Calculated properties

compound	symmetry	functional	result
Ca2NiRhGe4	Amm2	r2SCAN	average QTAIM atomic volume of Ca 13.6 Å3; average QTAIM atomic volume of Ni 15.0 Å3; average QTAIM atomic volume of Rh 20.4 Å3; average QTAIM atomic volume of Ge 21.3 Å3
Cl6HfInRb	P-31c	r2SCAN+rVV10	average QTAIM atomic volume of Rb 29.7 Å3; average QTAIM atomic volume of In 32.8 Å3; average QTAIM atomic volume of Hf 11.5 Å3; average QTAIM atomic volume of Cl 33.3 Å3
FeNi2Pd9	P4/mmm	r2SCAN	average QTAIM atomic volume of Fe 10.6 Å3; average QTAIM atomic volume of Ni 11.2 Å3; average QTAIM atomic volume of Pd 15.2 Å3
Ti5WZn4	P4/mmm	r2SCAN	average QTAIM atomic volume of Ti 11.6 Å3; average QTAIM atomic volume of W 22.4 Å3; average QTAIM atomic volume of Zn 18.9 Å3
AlMnMoRu	F-43m	r2SCAN	average QTAIM atomic volume of Mo 15.3 Å3; average QTAIM atomic volume of Mn 12.4 Å3; average QTAIM atomic volume of Ru 21.2 Å3; average QTAIM atomic volume of Al 7.5 Å3
ordered Ba0.8Ca0.2Po	R-3m	r2SCAN+rVV10	average QTAIM atomic volume of Ba 30.2 Å3; average QTAIM atomic volume of Ca 16.4 Å3; average QTAIM atomic volume of Po 59.1 Å3
ordered LaIn0.5Al2.5	Amm2	r2SCAN	average QTAIM atomic volume of La 24.3 Å3; average QTAIM atomic volume of In 27.6 Å3; average QTAIM atomic volume of Al 21.9 Å3
YAg7Ga5	Imm2	r2SCAN	average QTAIM atomic volume of Y 16.8 Å3; average QTAIM atomic volume of Ag 18.9 Å3; average QTAIM atomic volume of Ga 15.7 Å3
In2Mg6Sr	P4/mmm	r2SCAN	average QTAIM atomic volume of Sr 22.4 Å3; average QTAIM atomic volume of Mg 18.3 Å3; average QTAIM atomic volume of In 49.9 Å3
AsNi7	Fm-3m	r2SCAN	average QTAIM atomic volume of Ni 10.5 Å3; average QTAIM atomic volume of As 13.6 Å3
SbPO4 (antimony phosphate)	Pnma	r2SCAN+rVV10	average QTAIM atomic volume of Sb 18.5 Å3; average QTAIM atomic volume of P 2.8 Å3; average QTAIM atomic volume of O 14.7 Å3
Ta2Co3Ru	P63/mmc	r2SCAN	average QTAIM atomic volume of Ta 14.2 Å3; average QTAIM atomic volume of Co 11.7 Å3; average QTAIM atomic volume of Ru 16.5 Å3
AsCoPd5	P4/mmm	r2SCAN	average QTAIM atomic volume of Co 11.4 Å3; average QTAIM atomic volume of Pd 16.3 Å3; average QTAIM atomic volume of As 14.1 Å3
Cu3PtZn6	P21/m	r2SCAN	average QTAIM atomic volume of Pt 18.9 Å3; average QTAIM atomic volume of Cu 12.9 Å3; average QTAIM atomic volume of Zn 12.4 Å3
AmS2 (americium disulfide)	P21/c	r2SCAN	average QTAIM atomic volume of Am 19.1 Å3; average QTAIM atomic volume of S 22.4 Å3
BrPtSr2	P21/m	r2SCAN+rVV10	average QTAIM atomic volume of Sr 20.9 Å3; average QTAIM atomic volume of Pt 37.1 Å3; average QTAIM atomic volume of Br 39.5 Å3
BeCl4InRb	P21/m	r2SCAN+rVV10	average QTAIM atomic volume of Rb 26.3 Å3; average QTAIM atomic volume of Be 1.8 Å3; average QTAIM atomic volume of In 32.1 Å3; average QTAIM atomic volume of Cl 32.0 Å3
Ir4Sr3Zn2	C2/m	r2SCAN	average QTAIM atomic volume of Sr 20.0 Å3; average QTAIM atomic volume of Ir 26.7 Å3; average QTAIM atomic volume of Zn 18.9 Å3
Ga6MgZn6	Immm	r2SCAN	average QTAIM atomic volume of Mg 7.6 Å3; average QTAIM atomic volume of Zn 14.9 Å3; average QTAIM atomic volume of Ga 19.7 Å3
Al2MgSc3	P4/mmm	r2SCAN	average QTAIM atomic volume of Sc 14.1 Å3; average QTAIM atomic volume of Mg 16.8 Å3; average QTAIM atomic volume of Al 29.6 Å3
AuCl2HRb4	P2/m	r2SCAN+rVV10	average QTAIM atomic volume of Rb 30.2 Å3; average QTAIM atomic volume of Au 48.8 Å3; average QTAIM atomic volume of H 27.5 Å3; average QTAIM atomic volume of Cl 40.1 Å3
La5O12Ta2	C2/m	r2SCAN	average QTAIM atomic volume of La 19.0 Å3; average QTAIM atomic volume of Ta 9.8 Å3; average QTAIM atomic volume of O 15.2 Å3
FeCoPd2	Cm	r2SCAN	average QTAIM atomic volume of Fe 10.6 Å3; average QTAIM atomic volume of Co 11.2 Å3; average QTAIM atomic volume of Pd 16.0 Å3
Ba4Ge2Se3Te5	P1	r2SCAN+rVV10	average QTAIM atomic volume of Ba 28.5 Å3; average QTAIM atomic volume of Ge 17.5 Å3; average QTAIM atomic volume of Te 46.8 Å3; average QTAIM atomic volume of Se 34.8 Å3
CuS5Sb2Sc	Cmc21	r2SCAN+rVV10	average QTAIM atomic volume of Cu 13.1 Å3; average QTAIM atomic volume of Sc 10.1 Å3; average QTAIM atomic volume of Sb 22.6 Å3; average QTAIM atomic volume of S 26.0 Å3
LiNd4AgO8	Cmmm	r2SCAN	average QTAIM atomic volume of Li 3.5 Å3; average QTAIM atomic volume of Ag 15.5 Å3; average QTAIM atomic volume of Nd 16.3 Å3; average QTAIM atomic volume of O 13.9 Å3
Fe3Ge2SiTi3	P-62m	r2SCAN	average QTAIM atomic volume of Ti 10.1 Å3; average QTAIM atomic volume of Fe 13.5 Å3; average QTAIM atomic volume of Ge 18.9 Å3; average QTAIM atomic volume of Si 14.8 Å3
Y4GeSb2As	P2/m	r2SCAN+rVV10	average QTAIM atomic volume of Y 16.4 Å3; average QTAIM atomic volume of Ge 35.4 Å3; average QTAIM atomic volume of Sb 40.4 Å3; average QTAIM atomic volume of As 34.7 Å3
K4W2O6S2·3H2O	C2/c	r2SCAN	average QTAIM atomic volume of K 20.9 Å3; average QTAIM atomic volume of W 13.1 Å3; average QTAIM atomic volume of O 20.0 Å3; average QTAIM atomic volume of H 2.1 Å3; average QTAIM atomic volume of S 37.7 Å3
Sr3P4O13 (strontium tetraphosphate)	P-1	r2SCAN	average QTAIM atomic volume of Sr 17.1 Å3; average QTAIM atomic volume of P 2.8 Å3; average QTAIM atomic volume of O 16.0 Å3
CuGe2P3	Imm2	r2SCAN	average QTAIM atomic volume of Cu 14.2 Å3; average QTAIM atomic volume of Ge 16.7 Å3; average QTAIM atomic volume of P 22.4 Å3
PrAg2Si2	I4/mmm	r2SCAN	average QTAIM atomic volume of Pr 20.6 Å3; average QTAIM atomic volume of Ag 19.2 Å3; average QTAIM atomic volume of Si 18.8 Å3